Simulation summary

crystal & symmetry & system & method & remark & result \\
\hline
N segregant at the Ti-terminated Cu(111)/TiN(111) coincidence interface & - & one solute atom per 0.66 nm², matched at 4:3 surface cells, rotated by 30°, TiN strained by -2.4% and -2.4% & r2SCAN meta-GGA & not checked against measurements; an idealized interface, with no sites tried inside the TiN & segregation energy from an interstitial site in bulk Cu (negative if bound) (most stable site) -3.12 eV \\
a Si dangling bond (backed by three Si) near the interface of SiO2 on Si(001) & - & 0.7 Å into the Si from interface 2, total charge 0, reaction: Si-H → bare Si + H on a nearby anion & r2SCAN meta-GGA & one path at one site in one model; the end is hardly a minimum; only H's modes are counted, with one too many at the saddle; the same calculation in HSE06 missed its lab check & zero-point correction to the forward barrier (with hydrogen) -0.015 eV; zero-point correction to the forward barrier (with deuterium) -0.010 eV; zero-point correction to the reverse barrier (with hydrogen) -0.059 eV; zero-point correction to the reverse barrier (with deuterium) -0.041 eV; zero-point correction to the reaction energy (with hydrogen) 0.044 eV; zero-point correction to the reaction energy (with deuterium) 0.031 eV \\
InGaZnO₄ with an amorphous structure & - & Ga atom (bonded to 4 O; 3.72 Å from the defect) at an O vacancy holding two H (charge +2; as one H on metal and a hydroxyl; the missing O was bonded to 2 In and 1 Ga; nearest metals Ga at 1.8 Å, In at 2.1 Å, In at 3.0 Å, Ga at 3.7 Å and Ga at 3.7 Å) & LAK on r2SCAN geometries & such values missed their lab check; a learned potential made the glass & quadrupole coupling C_Q of ⁷¹Ga -14.2 MHz \\
a Ga dangling bond (backed by two As and one O) near the interface of Al2O3 on Ga-terminated GaAs(001) & - & 0.8 Å into the GaAs from interface 1, the upper cation-terminated (001) face of GaAs against Al2O3, total charge 0, reaction: Ga• + HF → Ga-F + H & r2SCAN meta-GGA & one path at one site in one model; the released atom ends up bonded, not free; the start is hardly a minimum; not checked against measurements & energy of the initial state relative to the neutral dangling bond alone and HF in the gas -0.14 eV \\
CO adsorbed on hydroxylated m-ZrO₂(-111), 4.5 bridging OH nm⁻² & - & coverage 0.75 per nm², intact & r2SCAN+rVV10 & - & net Bader charge on the adsorbate -0.01 e; vacuum level shift on adsorption -0.08 eV \\
amorphous Ga-Zn-O with Ga:Zn = 5:1 & - & Ga atom (neighbours O at 1.84, 1.85, 1.85 and 1.96 Å; nearest metal Ga at 3.04 Å; 4.51 Å from the defect) at an O vacancy (charge +1; the missing O was bonded to 3 Ga; nearest metals Ga at 1.6 Å, Ga at 2.0 Å, Ga at 2.1 Å, Zn at 3.1 Å and Ga at 3.1 Å) & r2SCAN meta-GGA & not checked against measurements; a learned potential made the glass; this method's Ga and In couplings were 30 to 70% too small in two measured radicals; the isotropic part lacks core polarization; this form is never the stable one in HSE06 & isotropic ⁶⁹Ga hyperfine coupling 121 MHz; principal ⁶⁹Ga hyperfine value (smallest in size) 118 MHz; principal ⁶⁹Ga hyperfine value (middle in size) 118 MHz; principal ⁶⁹Ga hyperfine value (largest in size) 127 MHz \\
Rh (fcc) sigma-3 (111)[1-10] symmetric tilt grain boundary containing Al & - & one solute atom per 0.75 nm² & r2SCAN meta-GGA & only its sign was checked against measurements; the host has moments that may be an artifact & Rice-Wang change in the work of separation per solute atom (negative if embrittling) (solute at its most stable site on either fracture surface) -0.20 eV; change in the work of separation per area (solute at its most stable site on either fracture surface) -0.04 J/m² \\
bulk SnO2 & P42/mnm & etch reaction SnO2(s) + 4 CH3COOH(g) → Sn(CH3COO)4(g) + 2 H2O(g) & rev-vdW-DF2//r2SCAN+rVV10 & only r2SCAN+rVV10 has a lab check's verdict & overall reaction energy per atom removed 0.07 eV \\
monoclinic gallium sesquioxide & - & P_O, charge 0, spin 1/2, on the O site with 3 Ga at a mean 1.91 Å, about Cs symmetry, nucleus: Ga with 4 O at 1.84 to 1.87 Å, 3.06 Å from the atom with the most spin, mean of 2 alike & DD-PBE0 on HSE06 geometries & this charge is never the stable one & quadrupole coupling eQVzz/h of ⁶⁹Ga 18.4 MHz; net spin on the atom (in its Voronoi cell) 0.010 electrons \\
LaAuSb₂ & P4/nmm, no. 129 & r2SCAN structure & HSE06 + Boltzmann transport with a constant mean free path & the same calculation in r2SCAN missed its lab check; without dispersion, so weakly bound layers or chains may lie too far apart; the mean Hall coefficient's sign depends on the scattering that is assumed; so anisotropic that a polycrystal's value can lie far from the mean & ordinary weak-field Hall coefficient at 295 K (negative if electron-like) (field along a) 2.09 ×10⁻¹⁰ m³/C; ordinary weak-field Hall coefficient at 295 K (negative if electron-like) (field along c) 3.53 ×10⁻¹⁰ m³/C; ordinary weak-field Hall coefficient at 295 K (negative if electron-like) (averaged over directions) 2.57 ×10⁻¹⁰ m³/C \\
am-SiO₂ with a surface OH concentration of 4.1 per nm² & - & C atom (in a molecule with no bond to the surface; bonded to 3 H and Si; one of 3 alike) of intact adsorbed SiMe3(OEt), coverage 0.69 per nm² & r2SCAN+rVV10 & one small patch, and a learned potential made the glass; the surface is metastable, as it has a lower form & bond length C-H 1.09 Å; bond length C-Si 1.86 Å; height above the adsorbate-free surface's top heavy atom 1.6 Å \\
amorphous In-Zn-O with In:Zn = 2:1 & - & O atom (neighbours Zn at 1.97 Å (which has 4 O), In at 2.16 Å (7 O), In at 2.18 Å (5 O), In at 2.21 Å (5 O); 2.51 Å from the defect) at interstitial H (charge -1; as H on metal; nearest metals In at 1.9 Å, In at 1.9 Å, In at 3.0 Å, In at 3.1 Å and In at 3.4 Å) & r2SCAN meta-GGA & not checked against measurements; a learned potential made the glass; the structure isn't a minimum in HSE06; usually not the lowest form at this charge; without the cell's charged background, about 0.2 eV higher per unit of positive charge; with the core hole its sign may differ & initial-state O 1s binding-energy shift (relative to its element's mean in the defect-free film) -0.57 eV; initial-state O 1s binding-energy shift (relative to the same atom without the defect) -0.65 eV \\
gas-phase reaction Ir(EtCp)(chd) → Ir(CH3)(chd) + cyclo[C(CH2)CHCHCHCH] & - & chd: 1,3-cyclohexadiene & transition-state theory on r2SCAN-D4//PBE0-D3(BJ) with Lindemann falloff & the same calculation in ωB97M-V missed its lab check on main-group rates; the saddle lies below the separated products & log10 of the rate constant in s⁻¹ (300 °C, in 100 Pa of N2) -14.7 \\
gaseous AcOtBu & - & name: tert-butyl acetate & ωB97X-D3(BJ) & - & C-H bond length 1.100 Å; shortest C-C bond length 1.511 Å; longest C-C bond length 1.528 Å; shortest C-O bond length 1.208 Å; longest C-O bond length 1.466 Å \\
pristine RuAl(110) & - & Co atom (bonded to 6 C, and to 2 Al and 2 Ru of the surface) of intact adsorbed CoCp2, coverage 1.00 per nm² & RPBE ΔSCF on r2SCAN+rVV10 geometries & not checked against measurements; partly dissociated, with a bond stretched by over 18%; at best metastable, as a reacted form is lower; less sure for a transition metal in a compound & core-level Co 2p3/2 binding-energy shift (relative to Co bonded to 7 C in gaseous CoCp(CO)2, after adding the adsorbate-free surface's work function) -3.12 eV \\
gaseous Re(O)Me⁺ & - & quartet, cation of: methyloxorhenium & B2GP-PLYP-D3(BJ)//ωB97X-D3(BJ) & the doublet is spin-contaminated, so the true gap may differ much; a ground state's spin is unsure & electronic energy of the doublet relative to the quartet -0.01 eV \\